First-principles data

At the DFT (r2SCAN) level, the N vacancy paired with a Sc-for-Ga substitution (V_N–Sc_Ga) in wurtzite gallium(III) nitride (ground-state structure at each charge state q) (remark: not checked against measurements) shows a trap level Et − Ev (0/+1) of 2.06 eV, a rate of change with pressure of ET − EV for the (+1/0) level of -4 meV/GPa and a d(EC − ET)/dp, +1/0 level of 40 meV/GPa. At the transition-state theory on HSE06-D3(BJ)//r²SCAN+rVV10 level, the reaction SiH4(g) + H* → SiH3* + H2(g) (exchange with a surface group; the molecule's Si atom gives one of its own H atoms to the leaving group, and takes the surface's) at a surface Sn atom next to Ge on Ge(001)-2x1:H (A = 2.56 nm² per surface cell) (remark: not checked against measurements; a lower path may exist) shows a log10 of the number of barrier crossings per second per free site from the gas at 1 Torr, 300 °C of -13.4, a log10 of the number of barrier crossings per second per free site from the gas at 1 Torr, 400 °C of -10.5, a log10 of the number of barrier crossings per second per free site from the gas at 1 Torr, 500 °C of -8.4, a log10(k/s⁻¹) from the adsorbed state at 300 °C of -6.7, a log10(k/s⁻¹) from the adsorbed state at 400 °C of -3.6 and a log10(k/s⁻¹) from the adsorbed state at 500 °C of -1.3. According to G0W0@ωB97X-D3(BJ)//ωB97X-D3(BJ), gaseous MgCp(vinyl) (name: (cyclopentadienyl)(vinyl)magnesium) (remark: not checked against measurements) has a binding energy of occupied level 8 counted down from the HOMO, degenerate levels counted once of 17.6 eV, a binding energy of occupied level 9 counted down from the HOMO, degenerate levels counted once of 17.9 eV, a binding energy of occupied level 10 counted down from the HOMO, degenerate levels counted once of 18.1 eV, a binding energy of occupied level 11 counted down from the HOMO, degenerate levels counted once of 22.6 eV, a binding energy of occupied level 12 counted down from the HOMO, degenerate levels counted once of 23.1 eV and a binding energy of occupied level 13 counted down from the HOMO, degenerate levels counted once of 27.1 eV. At the HSE06 on r²SCAN geometries level, a Zn atom (bonded to 4 O at 1.88 to 2.14 Å) in a-GaZnO (Ga:Zn = 1:5) (quenched sample no. 3, free of defects) (remark: such values missed their lab check; a learned potential made the glass) shows a ⁶⁷Zn C_Q of 28.0 MHz. At the DFT (r2SCAN) level, an oxygen vacancy close to the interface between amorphous SiO2 and (010) β-Ga2O3 (d = 0.4 Å from interface 1 into a-SiO2, first shell 2 Ga / 1 Si) (remark: one site in one model; not converged with the cell's size; the same calculation in HSE06 missed its lab check) shows a Hubbard U of the defect level, U_eff, with q = +1 as the middle charge state of -1.16 eV. At the r²SCAN+rVV10//rev-vdW-DF2 level, the surface step Al(CH3CH(CH2)CH3)I* → AlI* + CH3CH(CH2)CH3* on ZrAl3(110) (D023 structure, Al-terminated) (remark: the same calculation in rev-vdW-DF2 missed its lab check) shows a transition-state energy relative to the adsorbed reactant of 0.48 eV. According to r²SCAN molecular dynamics, the recoil ejection of GeH2SiF3 from the surface of Si0.5Ge0.5(100)-(2×1):H surface (initially one H per dimer atom) with HF added at a coverage of 4.9 nm⁻² (surface-normal impulse toward the vacuum on all of GeH2SiF3, linked to the slab by 1 Ge–Si bond, its Ge located 1.66 Å below the uppermost atom, 1.22 nm² cell at 0 K) (remark: not checked against measurements; may be off, as the trajectory didn't conserve energy well) has a residual outward E_trans of escaped GeH2SiF3 (est., E_recoil = 4.507 eV) of 0.24 eV. At the LAK ΔSCF on r²SCAN geometries level, a metal with a share of the trapped electrons at an O vacancy (charge 0) in a-GaZnO (Ga:Zn = 1:2) (remark: not checked against measurements; a learned potential made the glass; some sites include a lasting rearrangement of the glass) shows a Ga 2p core-level shift (CLS) averaged over 27 Ga sites and referenced to the mean Ga binding energy in the defect-free film of -0.36 eV, a lowest Ga 2p binding energy shift among 27 Ga sites with respect to the Ga average in the defect-free film of -1.10 eV, a Ga 2p core-level binding energy shift relative to the Ga average in the defect-free film (maximum over 27 sites where the atom is Ga) of 0.09 eV, a dispersion (1 s.d.) of gallium 2p core-level shifts among the 27 such sites occupied by gallium of 0.29 eV, a Ga 2p core-level shift (CLS) averaged over the 24 sites with 3 O as bonded neighbours and referenced to the mean Ga binding energy in the defect-free film of -0.41 eV and a Ga 2p core-level shift (CLS) averaged over the 3 sites with 4 O as bonded neighbours and referenced to the mean Ga binding energy in the defect-free film of -0.01 eV. At the HSE06 at r²SCAN's lattice level, an interstitial H atom paired with the P vacancy (H_i–V_P) in 3C-gallium(III) phosphide (q = -1, point group Cs) shows a bond length r(H–Ga) at the defect centre (64-site cell, one-point Brillouin-zone sampling) of 1.583 Å. According to DFT-PBEsol, Na_1 on Pd(100) (remark: the same calculation in r2SCAN+rVV10 missed its lab check on metal adatoms) has an atomic adsorption energy with respect to the isolated atom (negative means binding) of -2.729 eV. At the DFT-PBEsol level, interstitial nitrogen at the coincidence boundary between IrAl(110) and the O-terminated (0001) surface of α-quartz SiO2 (1 solute per 1.27 nm², 10:6 surface unit cell match, twist angle 0°, SiO2 strain 1.4% and -0.6%) (remark: not checked against measurements; an idealized interface, with no sites tried inside the SiO2; the partner has distorted) shows a lowest segregation energy relative to an interstitial site in bulk IrAl (negative = favored) of -3.20 eV. At the optB88-vdW//rev-vdW-DF2 level, the reaction AlH3(N(CH3)3)* → AlH3* + N(CH3)3* on Al/Ir-terminated IrAl(110) precovered with 9.8 F per nm² (in-plane cell area 1.02 nm²) (remark: the same calculation in rev-vdW-DF2 missed its lab check on clean surfaces' barriers; the layer has a lower arrangement that the search missed; the surface itself rearranges; counts from the reactant's rearranged layer; the search may have missed a lower arrangement of the layer; may include a further rebuilding of the surface; no saddle was found on the path; the clean surface's value is doubtful) shows a change in peak energy of the proposed reaction pathway from the clean surface, both referenced to the gas phase of -1.32 eV. According to DD-PBE0 on HSE06 geometries, the N vacancy paired with a Mg-for-B substitution (V_N–Mg_B) in c-boron nitride (charge +1, spin 1/2, about C3v symmetry, nucleus: N with 4 B at 1.48 to 1.61 Å, 1.48 Å from the atom with the most spin, mean of 3 alike) has an isotropic ¹⁴N hfcc of 0.22 MHz, a nitrogen-14 anisotropic hyperfine parameter (A∥ − a)/2 of 1.39 MHz, a ¹⁴N nuclear quadrupole coupling constant of -0.50 MHz and a site spin magnetisation (Voronoi-cell integration) of 0.020 electrons. According to HSE06 on r²SCAN+rVV10 geometries, ZrO2 (tetragonal, P42/nmc) with 6.25% of the anions replaced by S (fully relaxed Zr32O60S4 supercell) (remark: not checked against measurements; the tetragonal cell is distorted, and is tetragonal only on average) has an offset of the highest occupied level from that of the polar Pca2_1 phase, aligned at the anions of -0.48 eV and a conduction band minimum relative to that of the polar Pca21 phase (aligned at the anions) of 0.01 eV. According to PBEsol on HSE06 geometries, an interstitial Cu atom paired with a La-for-Al substitution (Cu_i–La_Al) in alpha-aluminum oxide (charge 0, spin 1/2, about C1 symmetry, nucleus: O with 3 Al at 1.77 to 1.87 Å and 1 La at 2.18 Å, 2.38 Å from the atom with the most spin) (remark: this charge is never the stable one) has an isotropic ¹⁷O hyperfine constant A_iso of -82.5 MHz, an anisotropic ¹⁷O hyperfine coupling constant b (A∥ = a + 2b) of -9.03 MHz, an oxygen-17 quadrupole coupling constant (QCC) of 3.39 MHz and a site spin magnetisation (Voronoi-cell integration) of 0.072 electrons. At the rev-vdW-DF2 level, the reaction Al(CH3)Cl2* → Al(CH3)Cl* + Cl* on Al-terminated Ni2Al3(10-11) (remark: this method missed its lab check) shows a transition-state energy relative to the adsorbed reactant of 0.38 eV and a transition-state energy relative to the gas-phase reactant of -1.98 eV.